Simulation summary

Calculations on the reaction Al(CH3O)Cl* → AlCl* + CH3O* on Al-terminated D023-ZrAl3(110) with rev-vdW-DF2 (remark: this method puts whole depositions too far uphill) yield a ΔE_rxn (species adsorbed separately) of 0.35 eV.
Calculations on the etch step (*Si)2(*SiCl)SiCl + ClF(g) → (*Si)2SiClF + *SiCl2 (ClF breaking the Si-Si dimer bond) on Cl-terminated Si(100)-(2×1) (one Cl per dimer atom) (1.18 nm² slab model) with HSE06-D3(BJ)//r2SCAN+rVV10 (remark: not checked against measurements; the molecule's second half may instead land elsewhere or escape) yield a product energy relative to the separated reactants of -3.60 eV.
With r2SCAN+rVV10//rev-vdW-DF2, we obtain for Ni(tmeda)Cl2(ads) + Al(CH3)2Cl(ads) → Ni(tmeda)Cl(ads) + Al(CH3)2Cl2(ads) on NiAl(100) with Al termination (tmeda: tetramethylethylenediamine) (remark: this method puts whole depositions too far uphill) a ΔE_rxn (species adsorbed separately) of 0.27 eV.
With r2SCAN+rVV10//rev-vdW-DF2, we obtain for the reaction Ti(N(CH3)2)3(Cp)* → Ti(N(CH3)2)2(Cp)* + N(CH3)2* on Si/Ti-terminated C54-TiSi2(131) (axes a < b < c) (remark: this method puts whole depositions too far uphill; an adsorbate's ring lies on the surface, and has nearly left its metal) a ΔE_rxn (species adsorbed separately) of -2.31 eV.